First-principles data

## gas-phase dissociation HCOCl⁻ (in loosely held pieces) → ClCO⁻ (as loosely held pieces) + H
ωB97M-V//ωB97X-D3(BJ) results
remark: not checked against measurements
fragmentation energy at 0 K: 1.08 eV

## gas-phase reaction Sn(dmamp)2 + NH3 → Sn(NH2)(dmamp) + Hdmamp, dmamp: 1-dimethylamino-2-methyl-2-propoxo
ωB97M(2)//PBE0-D3(BJ) results
remark: not checked against measurements
reaction enthalpy change, ΔH_rxn (298 K): 87.1 kJ mol⁻¹

## Ru(CO)₄(a) → Ru(CO)₃(a) + CO(a) on oxygen-precovered ruthenium (0001) at 7.9 O nm⁻², in-plane cell area 1.02 nm²
r2SCAN+rVV10//rev-vdW-DF2 results
remark: the same calculation in rev-vdW-DF2 missed its lab check on clean surfaces' barriers; the clean surface's value is doubtful
coverage-induced shift of the transition-state energy from its clean-surface value, both relative to the gas phase: 1.50 eV

## the aqueous cleavage of the Si-O bond of SiH2(OSiH3)-OSiH3 (a cluster model of hydrogen silsesquioxane) by HF with H3O⁺, 3 further explicit waters, etchant at 1 mol/L, its parts already together, associative path
LC-ωPBE-D3(BJ)/SMD//B3LYP-D4 results
remark: this method missed its lab check
overall free-energy barrier ΔG‡ (25 °C, largest climb from the reactants or any earlier minimum): 66.4 kJ mol⁻¹
per-bond log10 TST rate (rate in s⁻¹) for 1 M preassociated etchant at T = 25 °C: 1.2

## hydrogen-terminated 4H-SiC(0001̄) with one C-H bond per top-layer C atom, etch step (*Si)3CH + H2O(g) → (*Si)3C(OH) + H2(g) (H2O replacing H), simulation cell of 0.98 nm²
HSE06-D3(BJ)//r2SCAN+rVV10 with a CCSD(T) cluster correction results
remark: r2SCAN+rVV10 missed its lab check on barriers; a lower path may exist; on the hexagonally stacked one of this polytype's two terraces
energy barrier from the adsorbed reactants to the transition state: 4.87 eV
energy of the transition state with respect to the infinitely separated reactants: 4.73 eV
activation energy of the reverse reaction starting from the adsorbed products: 3.26 eV
ΔE_overall (maximum of later-state minus earlier-state energy, incl. desorption): 4.87 eV

## reaction MoHCp2* → MoCp2* + H* on Mo/N-terminated β-Mo2N(001)
RPBE//rev-vdW-DF2 results
E_TS − E_IS, with the adsorbed reactant as initial state: 0.33 eV

## free-standing (010) slab of monoclinic (P21/c) Hf₀.₅Zr₀.₅O₂ with 8 cation layers, plane-by-plane Hf/Zr ordering, uncovered surfaces
r2SCAN+rVV10 results
remark: not checked against measurements
layer-averaged bond length for cation layer 7 (layer 1 at the face with the higher vacuum level): 2.137 Å
layer-averaged bond length for cation layer 8 (layer 1 at the face with the higher vacuum level): 2.086 Å

## substrate-free 1L 2H-MoSe₂ with one K adatom
r2SCAN+rVV10 results
remark: depends on the cell's size; a carrier spreads over the cell; not checked against measurements
binding energy of the free neutral atom to the sheet (positive if bound): 1.72 eV

## HfMoSi (space group Pnma), r2SCAN structure, axes b < a < c
r2SCAN+SOC results
G/A (ballistic) across (001): 0.321 ×10¹⁵ S/m²
G/A (ballistic) across (100): 0.331 ×10¹⁵ S/m²
G/A (ballistic) across (010): 0.297 ×10¹⁵ S/m²
G/A (ballistic) across (110): 0.313 ×10¹⁵ S/m²
G/A (ballistic) across (101): 0.325 ×10¹⁵ S/m²
G/A (ballistic) across (011): 0.299 ×10¹⁵ S/m²

## hydroxylated α-cristobalite SiO₂(101) with 4.9 single silanols per nm², etch step (*NH)2(*O)SiF + H(g) → (*NH)(*O)SiHF + *NH• (H• breaking the Si-N back bond, from the Si side; NH in place of two of the site's O neighbours), surface area of 1.63 nm² per cell
ωB97M-V//r2SCAN+rVV10 results
remark: r2SCAN+rVV10 missed its lab check on barriers; semilocal DFT tends to lower or remove radicals' barriers; the product is barely a minimum
transition-state energy relative to the final state, E_TS − E_FS: 0.02 eV

## interstitial H in amorphous Ga-Zn oxide (Ga:Zn = 1:5), 150-atom sample no. 4
HISS + transition-state theory with r2SCAN prefactors results
remark: a learned potential made the glass; the activation energy is too high, to judge by measurements
log10 D (cm²/s) at 100 °C, E_F at the CBM, with trapping in charge state -1: -15.9
log10 D (cm²/s) at 200 °C, E_F at the CBM, with trapping in charge state -1: -12.9
log10 D (cm²/s) at 300 °C, E_F at the CBM, with trapping in charge state -1: -10.9
log10 D (cm²/s) at 400 °C, E_F at the CBM, with trapping in charge state -1: -9.6

## amorphous In-Zn mixed oxide with a molar In-to-Zn ratio of 1:1, In atom (bonded to 5 O; 2.51 Å from the defect) at interstitial H (charge -1; as H on metal; nearest metals In at 1.8 Å, Zn at 1.9 Å, In at 2.5 Å, In at 2.8 Å and Zn at 2.8 Å)
DFT (r2SCAN) results
remark: such values missed their lab check, which had only other elements; a learned potential made the glass; usually not the lowest form at this charge
¹¹⁵In quadrupolar coupling constant C_Q: 118 MHz
electric-field-gradient (EFG) asymmetry η: 0.23

## gaseous PtS⁻, doublet, anion of: platinum monosulfide
ωB97X-D3(BJ) results
Pt–S distance: 2.098 Å

## OH-covered Cu₂O(100) (5.6 bridging OH per nm²), a model for native Cu oxide, reaction O-H* + Hf(NMe2)4 → O-Hf(NMe2)3* + HNMe2 (Hf(NMe2)4 = tetrakis(dimethylamido)hafnium) at a full inhibitor layer of aniline (bound by aniline + OH* → C6H6N* + H2O; 4.2 per nm²), 10 Pa gas pressure, 1.43 nm² cell
transition-state theory on optB88-vdW//r2SCAN+rVV10 results
remark: not checked against measurements; from a constrained structure, not a true saddle; with estimated vibrations
log10(k/s⁻¹) from the adsorbed state at 250 °C: -35.8

## aqueous reaction HF + H14Si9 (SMILES [SiH2]1[SiH]2[SiH2][SiH]3[SiH2][SiH]1[SiH2][SiH]3[SiH2]2) → H13FSi9 (SMILES F[Si]12[SiH2][SiH]3[SiH2][SiH]([SiH2][SiH]1[SiH2]3)[SiH2]2) + H2, 1 mol dm⁻³ in pure water, undissociated forms, no explicit solvent
ωB97M-V/SMD//B3LYP-D4 results
remark: checked against only a few measurements; the continuum hydrates HF too weakly
free energy of reaction ΔG_r (T = 25 °C): -67.8 kJ mol⁻¹
E_el(products) − E_el(reactants): -63.1 kJ mol⁻¹

## SnO₂ (P42/mnm) heavily doped with H to 1.1×10²¹ cm⁻³ (2.08% substitution of O), neutral dopants on a regular lattice, r2SCAN cell of the dopant-free crystal, SOC off
DFT (r2SCAN) results
remark: not checked against measurements
doping-induced valence band edge shift (aligned at the host cores): -0.052 eV
Bloch spectral weight of the VB edge: 95 %
H contribution to the valence band maximum: 0.0 %
conduction-band shift ΔE_c relative to the undoped crystal, aligned at the host cores: 0.219 eV
spectral weight P_Km(k) of the conduction band edge state: 93 %
H character of the CBM: 2.3 %

## Al₂O₃ (amorphous, 7.2 surface OH per nm²), O atom (bonded to H and C; donating an H bond to O) of intact adsorbed acetic acid, 0.90 nm⁻² coverage
HSE06 ΔSCF on r2SCAN+rVV10 geometries results
remark: one small patch, and a learned potential made the glass; the surface is metastable, as it has a lower form
E_B(O 1s) (adsorbate-free surface E_vac = 0, calibrated to one experimental line): 539.15 eV
O 1s core-level shift with respect to the substrate line: 3.16 eV

## clean Cu(111) surface, reaction [C2H2N3]* + HfCp(NMe2)3 → NMe2* + [C2H2N3]Hf(C5H5)(NMe2)2* (HfCp(NMe2)3 = (cyclopentadienyl)tris(dimethylamido)hafnium) at a full inhibitor layer of 1,2,4-triazole (bound by triazole → C2H2N3* + ½ H2; 5.4 per nm²), 10 Pa gas pressure, 1.48 nm² cell
transition-state theory on r2SCAN+rVV10 results
remark: not checked against measurements; a structure isn't fully relaxed; from a constrained structure, not a true saddle; the final products' energy is unknown; with estimated vibrations
log10(net TOF / s⁻¹) at 150 °C, without competing reactions: -25.4
log10(net TOF / s⁻¹) at 250 °C, without competing reactions: -20.2
log10(net TOF / s⁻¹) at 350 °C, without competing reactions: -17.4

## first intermediate in the aqueous cleavage of the Si-O bond of Si((CH2)3NH2)(OH)2-OSiH3 (a cluster model of a low-k film or a silane's monolayer) by HF with H3O⁺, 3 further explicit waters, etchant at 1 mol/L, its parts already together, associative path; at this point: adduct
ωB97M-V/SMD//B3LYP-D4 results
Wiberg bond index of the Si–O bond to the leaving group: 0.50
IAO net charge q(Si) of the central atom: 1.80 e
IAO-derived partial atomic charge on the O being displaced: -1.01 e
Si-F Wiberg bond order (new bond): 0.45

## an adatom of Bi on free-standing monolayer PdSe2 (pentagonal)
dielectric-dependent range-separated hybrid r2SCAN results
most stable charge state for E_F at midgap: 0.00 e
largest stable q (signed): 1 e
lower limit of the stable charge-state range: -1 e

## Sc/1T-ZrS₂ monolayer with one upper-face S monovacancy (one Sc atom, no substrate)
r2SCAN+rVV10 results
remark: this method missed its lab check
E_ads at the most favorable site, referenced to the isolated atom, positive for binding: 4.94 eV
most favourable site energy per Sc atom relative to bulk Sc: -0.75 eV
energy of the most strongly bound site measured from the adatom state on the pristine sheet: -0.12 eV

## gaseous POBr3, name: tribromooxophosphorus
B2GP-PLYP-D3(BJ)//ωB97X-D3(BJ) results
remark: not checked against measurements
ionisation energy (vertical): 11.27 eV
IE_ad: 10.69 eV
E(neutral) − E(anion) with both at the neutral equilibrium geometry: 0.97 eV
electron affinity E(optimized neutral) − E(optimized anion): 2.26 eV
vertical detachment energy of the anion: 3.33 eV

## bixbyite In2O3 (space group Ia-3), N on O's site next to Si on In's site, charge +3, spin 1/2, on the In site with 6 O at a mean 2.19 Å, about C1 symmetry, nucleus: In with 5 O at 2.09 to 2.31 Å, 3.56 Å from the atom with the most spin
r2SCAN on HSE06 geometries results
remark: the isotropic part lacks core polarization
A_iso(¹¹⁵In): -24.5 MHz
anisotropic ¹¹⁵In hyperfine interaction constant b (A∥ = a + 2b): -0.24 MHz

## In-Ga-Zn oxide (amorphous, 4:1:1 metal atomic ratio), nearest metal to an H on metal at an O vacancy holding one H (charge -1; with two electrons trapped on metals)
HSE06 ΔSCF on r2SCAN geometries results
remark: not checked against measurements; a learned potential made the glass; most sites may ionize in a larger cell; some sites include a lasting rearrangement of the glass; most sites are probably less stable than at charge +1
1-standard-deviation spread of the In 3d XPS chemical shift over the 4 sites at which that atom is indium: 0.22 eV

## gaseous RuBr, name: ruthenium monobromide
PBE0-D3(BJ)//ωB97X-D3(BJ) results
remark: not checked against measurements; includes a large, rough spin-orbit shift; not a one-electron transition, so may not be a spectrum's first strong band
E(neutral) − E(anion) with both at the neutral equilibrium geometry: 1.29 eV
vertical detachment energy of the anion: 1.43 eV

## Cu1 Ge6 La2 (space group Amm2), r2SCAN cell and atomic positions, with c > a > b
DFT-PBEsol results
ρ₀λ product along a (constant mean free path approximation): 21.6 ×10⁻¹⁶ Ω m²
resistivity–mean free path product for transport along b, constant-λ approximation: 19.1 ×10⁻¹⁶ Ω m²
(ρ₀λ)_c, constant mean free path: 49.9 ×10⁻¹⁶ Ω m²
product of bulk resistivity and electron mean free path ρ_0λ (constant λ, conductivity averaged over directions): 25.3 ×10⁻¹⁶ Ω m²

## gas-phase DEA reaction SiCl₂(NH₂)₂ + e⁻ → SiCl(NH₂)₂⁻ + Cl
B2GP-PLYP-D3(BJ)//ωB97X-D3(BJ) results
remark: not checked against measurements
thermochemical threshold E_th(0 K): 3.39 eV

## gas-phase reaction Mg(tBu)2 → MgH(tBu) + Me2C=CH2
CCSD(T)//PBE0-D3(BJ) results
remark: not checked against measurements
one-step activation enthalpy at 298 K: 139.3 kJ mol⁻¹

## full-Heusler LiPd₂Ge, at the r2SCAN equilibrium geometry
HSE06 + Boltzmann transport with a constant mean free path results
remark: not checked against measurements; the lattice has imaginary phonons at 295 K in one or more functionals
orbital magnetoresistance with the field perpendicular to the current (three-axis average, field × mean free path = 100 T nm): 0.51 %
orbital magnetoresistance with the field perpendicular to the current (three-axis average, field × mean free path = 1000 T nm): 18 %
ordinary (orbital) longitudinal magnetoresistance averaged over three axes at a field–mean-free-path product of 100 T nm: 0.10 %
ordinary (orbital) longitudinal magnetoresistance averaged over three axes at a field–mean-free-path product of 1000 T nm: 3.8 %

## AlN, layered hexagonal, buckling suppressed by constraint, Gd dopant on 8.33% of cation sites, Al₄₄Gd₄N₄₈ SQS supercell, one configuration, coherent with wurtzite (0001) at -2% biaxial strain
DFT (r2SCAN) results
remark: not checked against measurements
total energy relative to the wurtzite-structure film: 579.5 meV per formula unit

## a 3-atom Rh cluster on Si(100)-(2×1), with one F on each dimer atom, lowest form found, including any reaction with the surface
r2SCAN+rVV10 results
remark: this method missed its lab check; may include a change of the surface itself; an atom lies within the surface; it reacts with the surface, and a lower structure may well be missing
energy per atom relative to the bulk metal: 0.41 eV
cluster binding energy per atom with respect to atoms in vacuum (> 0 if bound): 5.37 eV

## aqueous oxidation of the Si-H bond of SiH(SiH3)2-H (a cluster model of silicon) by H2O2 with HCl, 3 more explicit waters, c(etchant) = 1 mol/L, etchant preassembled, oxidation in one step
r2SCAN-D4/SMD//B3LYP-D4 results
remark: this method missed its lab check
complexation free energy at 25 °C (reactant complex minus separated reactants): 32.3 kJ mol⁻¹
Gibbs energy of the transition state relative to the separated reactants (Si-O forms, H-O forms, Si-H breaks, O-O breaks and H transfer, 25 °C): 86.3 kJ/mol
free energy of the product complex with respect to the isolated reactants at 25 °C: -395.6 kJ mol⁻¹